First-principles data

- Cs2SeS2 in Cmc2_1, As-on-S substitution, substitution level 1/12: PBEsol+D3(BJ) total spin magnetic moment of the cell 1 Bohr magnetons, largest single-site spin moment (m_max) 0.595 Bohr magnetons
- CaGe2O5 in P-1, Rh substituting for Ge (site 1 of 3), 1 in 8: r²SCAN+D3(BJ)-ATM total spin magnetic moment of the cell 1 Bohr magnetons, largest single-site spin moment (m_max) 0.491 Bohr magnetons
- CaAl2S2Se2 in Cccm, neutral Al self-interstitial, supercell of 56 atoms: optB88-vdW total spin magnetic moment of the cell 1 Bohr magnetons, largest single-site spin moment (m_max) 0.410 Bohr magnetons
- Al4CO4 in Cmc21, Pt substituting for Al (site 1 of 3), 1 in 24: DFT (LDA) total spin magnetic moment of the cell 1 Bohr magnetons, largest single-site spin moment (m_max) 0.343 Bohr magnetons
- Mg2Zn5O7 in R-3m, Al-on-Zn substitution (site 2 of 3), 20% Al-doped: DFT-PBEsol (remark: doubtful) total spin magnetic moment of the cell 0.100 Bohr magnetons, largest single-site spin moment (m_max) 0.031 Bohr magnetons
- LiH2OCl in Pmma, N-on-O substitution, substitution level 1/8: BEEF-vdW total spin magnetic moment of the cell 0.999 Bohr magnetons, largest single-site spin moment (m_max) 0.610 Bohr magnetons
- Rb5CoTeO2 in P4/mmm, neutral Rb vacancy defect (10-fold site), supercell of 36 atoms: DFT (LDA) total spin magnetic moment of the cell 8.999 Bohr magnetons, largest single-site spin moment (m_max) 1.844 Bohr magnetons
- KNa2ScI6 in R3, neutral I vacancy defect (site 2 of 2), supercell of 30 atoms: r²SCAN+D3(BJ) total spin magnetic moment of the cell 1 Bohr magnetons, largest single-site spin moment (m_max) 0.620 Bohr magnetons
- SnSi2 in P2/m, As substituting for Si (site 2 of 4), 1 in 16: r²SCAN+D3(BJ)-ATM (remark: doubtful) total spin magnetic moment of the cell 0.258 Bohr magnetons, largest single-site spin moment (m_max) 0.054 Bohr magnetons
- Al5PAs2Sb2 in R3m, neutral interstitial Cu atom, supercell of 40 atoms: DFT (LDA) (remark: doubtful: the moment doesn't fit the electron count, so bands are partly filled on this k-mesh) total spin magnetic moment of the cell 0.532 Bohr magnetons, largest single-site spin moment (m_max) 0.047 Bohr magnetons
- Hf2SnGeO8 in Pmmm, neutral Hf vacancy defect (site 2 of 3), supercell of 24 atoms: TPSS total spin magnetic moment of the cell 3.95 Bohr magnetons, largest single-site spin moment (m_max) 0.502 Bohr magnetons
- EuHCl in P4/nmm, La-on-Eu substitution, substitution level 1/8: PBEsol+SOC (remark: doubtful) total spin magnetic moment of the cell 48.84 Bohr magnetons, largest single-site spin moment (m_max) 6.600 Bohr magnetons, max. abs. orbital moment on a single atom 0.124 Bohr magnetons
- tetradymite (Bi2Te2S) in R-3m, Si substituting for Bi, 1 in 14: rVV10 total spin magnetic moment of the cell 0.926 Bohr magnetons, largest single-site spin moment (m_max) 0.180 Bohr magnetons
- geikielite (MgTiO3) in R-3, Lu substituting for Ti, 1 in 8: DFT (LDA) total spin magnetic moment of the cell 0.999 Bohr magnetons, largest single-site spin moment (m_max) 0.093 Bohr magnetons
- α-Zn3V2O8, Ge-on-vanadium substitution, substitution level 1/4: DFT-PBEsol (remark: doubtful: the moment doesn't fit the electron count, so bands are partly filled on this k-mesh) total spin magnetic moment of the cell 0.784 Bohr magnetons, largest single-site spin moment (m_max) 0.099 Bohr magnetons
- B20 RuSi, Ti-on-Ru substitution, substitution level 1/16: DFT-r2SCAN (remark: doubtful: the moment doesn't fit the electron count, so bands are partly filled on this k-mesh) total spin magnetic moment of the cell 1.411 Bohr magnetons, largest single-site spin moment (m_max) 0.223 Bohr magnetons